compound; space group; case; theory; remark; density of states N(E) averaged over approximately E_F ± 0.4 eV [states/eV per atom]
hexagonal CaPtGa; P-6m2, no. 187; neutral platinum vacancy, 36-atom cell; HISS; -; 0.449
tetragonal RuCu3Zn4; P4/mmm, no. 123; aluminum substituting for zinc, 1 in 16; HSE06; -; 0.282
hexagonal Hf3Zr3AlBi2; P-62m, no. 189; -; PBEsol; -; 0.438
tetragonal Sr2Ir3PtGa4; P-4m2, no. 115; silicon substituting for gallium (site 1 of 3), 1 in 16; r2SCAN; -; 0.361
trigonal Ru2RhAl3; P-3m1, no. 164; neutral ruthenium vacancy, 36-atom cell; PBEsol; -; 0.522
rhombohedral ordered ScSe0.2S0.8; R-3m, no. 166; -; r2SCAN+SOC; -; 0.547
rhombohedral Y5CN4; R-3m, no. 166; neutral yttrium vacancy (site 2 of 3), 30-atom cell; HSE06; -; 0.270
orthorhombic NbWS3Te; Pmm2, no. 25; aluminum substituting for tungsten (10-fold site), 1 in 4; HSEsol+SOC; -; 0.266
trigonal YAuIn; P31m, no. 157; neutral gold vacancy (next to 6 In and 3 Y), 27-atom cell; PBEsol; -; 0.469
hP12-tungsten diboride; -; sulfur substituting for boron (site 3 of 3), 1 in 32; r2SCAN; -; 0.254
C15 LaRh2; Fd-3m, no. 227; gold substituting for rhodium, 1 in 16; PBEsol; doubtful: the average over energy may be far from the value at the Fermi level itself, and can even change the other way; 0.607
cubic SrYIr4; F-43m, no. 216; -; r2SCAN+D3(BJ)-ATM; -; 0.728